At the r2SCAN level, Cd3Zn2Se2Te3 (space group R3m, No. 160) shows a lattice constant a of 4.388 Å, a lattice constant c of 53.86 Å, a density of 5.595 g/cm³ and a mean distance to the nearest neighbour of 2.630 Å.
According to r²SCAN+D3(BJ), TiSnS4 (space group P-3m1, No. 164) has a lattice constant a of 3.544 Å, a lattice constant c of 11.64 Å, a density of 3.868 g/cm³, a mean distance to the nearest neighbour of 2.494 Å, a shortest distance from S to its first shell of neighbours of 2.451 Å and a longest distance from S to its first shell of neighbours of 2.538 Å.
At the r2SCAN level, HgZnSe2 (space group Cm, No. 8) shows a lattice constant a of 13.84 Å, a lattice constant b of 4.158 Å, a lattice constant c of 7.290 Å, a density of 6.804 g/cm³, a mean distance to the nearest neighbour of 2.508 Å and a β of the conventional cell of 99.51 °.
At the r2SCAN level, Si3CSn2 (space group Imm2, No. 44) (under biaxial strain of +0.75% in the (100) plane) shows a lattice constant a of 3.783 Å, a lattice constant b of 3.943 Å, a lattice constant c of 16.77 Å, a density of 4.430 g/cm³, a mean distance to the nearest neighbour of 2.322 Å and a shortest distance from C to its first shell of neighbours of 2.105 Å.
At the r2SCAN level, Sr2Ir2AlSi (space group P4mm, No. 99) shows a lattice constant a of 4.257 Å, a lattice constant c of 7.858 Å, a density of 7.169 g/cm³, a mean distance to the nearest neighbour of 2.692 Å and a mean distance from Al to its 4 nearest neighbours of 2.486 Å.
At the r²SCAN+D3(BJ) level, titanium disulphide (space group P6_3mc, No. 186) (under biaxial strain of +2.4% in the (0001) plane) shows a lattice constant a of 3.486 Å, a lattice constant c of 11.47 Å, a density of 3.081 g/cm³, a mean distance to the nearest neighbour of 2.435 Å, a shortest distance from S to its first shell of neighbours of 2.433 Å and a longest distance from S to its first shell of neighbours of 2.437 Å. When unstrained TiS2 (P-3m1) is measured, the density is 3.28 g/cm³.
At the HSE06 level, CsCuSe (space group P2_1/m, No. 11) shows a lattice constant a of 5.524 Å, a lattice constant b of 15.61 Å, a lattice constant c of 5.265 Å, a density of 4.030 g/cm³, a mean distance to the nearest neighbour of 2.742 Å and a mean distance from Se to its 2 nearest neighbours of 2.280 Å.
According to r2SCAN, Sn2Si2CGe3 (space group Cm, No. 8) has a lattice constant a of 13.07 Å, a lattice constant b of 3.920 Å, a lattice constant c of 6.802 Å, a density of 5.059 g/cm³, a mean distance to the nearest neighbour of 2.226 Å and a β of the conventional cell of 99.52 °.
At the PBEsol level, Pt2AgB (space group P-3m1, No. 164) shows a lattice constant a of 3.194 Å, a lattice constant c of 6.394 Å, a density of 14.96 g/cm³ and a mean distance to the nearest neighbour of 2.307 Å.
According to r2SCAN, HfTiZnIn (space group P4mm) has a lattice constant a of 2.988 Å, a lattice constant c of 8.204 Å, a density of 9.214 g/cm³ and a mean distance to the nearest neighbour of 2.841 Å.
According to r2SCAN, Cu2SiO4 (space group I-42d) (-0.8% biaxial strain in the (001) plane) has a lattice constant a of 6.982 Å, a density of 4.633 g/cm³, a mean distance to the nearest neighbour of 1.716 Å, a shortest distance from Si to its first shell of neighbours of 1.632 Å and a longest distance from Si to its first shell of neighbours of 1.632 Å.
According to r2SCAN, AuAgCu2 (space group P4/mmm) has a lattice constant a of 4.012 Å, a lattice constant c of 3.590 Å, a density of 12.41 g/cm³ and a mean distance to the nearest neighbour of 2.692 Å.